First-principles data

When Hg2 Te3 Zn1 (space group C2) (under uniaxial strain of +1% in the [100] direction) is calculated with PBE, the longest Te bond length in the first coordination shell is 2.773 angstrom and the strain averaged over the two transverse directions is -0.545 %.

When Mo3 S2 Te6 V1 (space group Pmm2) (ε$_{biax}$ = +3% in the (010) plane) is calculated with rev-vdW-DF2, the longest Te bond length in the first coordination shell is 2.803 angstrom and the out-of-plane strain normal to (010) is -2.459 %.

We ran PBE on Pb8S2Se3Te3 (space group Pmm2) and found that its longest Te bond length in the first coordination shell is 3.485 angstrom.

We ran r2SCAN+rVV10 on Ge4 S1 Se1 Te2 (space group Pm) (ε$_{biax}$ = -0.8% in the (001) plane) and found that its longest Te bond length in the first coordination shell is 2.756 angstrom.

When BiSbSeTe2 (space group P21/m) (-1.2% uniaxial strain along [100]) is calculated with PBE+D3(BJ), the longest Te bond length in the first coordination shell is 3.072 angstrom and the strain averaged over the two transverse directions is 0.388 %.

We ran PBEsol on Cd1 Hg1 Mg2 Te4 (space group Cm) (ε$_{biax}$ = +0.75% in the (001) plane) and found that its longest Te bond length in the first coordination shell is 2.838 angstrom and its out-of-plane strain normal to (001) is -0.924 %.

When PbMg2SeTe2 (space group Imm2) is calculated with r2SCAN, the longest Te bond length in the first coordination shell is 3.121 angstrom.

When Te3O4 (space group Pmmm) (at 6 GPa) is calculated with PBE+D3(BJ), the longest Te bond length in the first coordination shell is 2.608 angstrom and the (V − V$_{0}$)/V$_{0}$ is -10.14 %.

We ran PBE on Cd5 Hg1 Te6 (space group C2/m) (4 GPa) and found that its longest Te bond length in the first coordination shell is 3.034 angstrom and its (V − V$_{0}$)/V$_{0}$ is -10.28 %.

When Ge3 Se1 Sn1 Te3 (space group Cm) (ε$_{biax}$ = +2% in the (001) plane) is calculated with PBE, the longest Te bond length in the first coordination shell is 3.281 angstrom and the out-of-plane strain normal to (001) is -1.444 %.

When Hg3 S1 Se2 Te1 Zn1 (space group Pm) (ε$_{biax}$ = +1% in the (001) plane) is calculated with PBEsol, the longest Te bond length in the first coordination shell is 2.759 angstrom and the out-of-plane strain normal to (001) is -0.921 %.

We ran PBE on Au2PTe3I2 (space group Pm) (-2% biaxial strain in the (001) plane) and found that its longest Te bond length in the first coordination shell is 2.846 angstrom and its out-of-plane strain normal to (001) is 2.753 %.